HSE06 predicts that a substitutional molybdenum impurity at the titanium site (Mo<sub>Ti</sub>) in rutile O<sub>2</sub>Ti (spin-1/2 center with charge +1, near-Cs symmetry) (remark: its structure isn't quite that of the measured centre) has a net spin on all the Mo atoms of 0.79 electrons, a net spin on all the O atoms of 0.13 electrons and a net spin on all the Ti atoms of 0.08 electrons.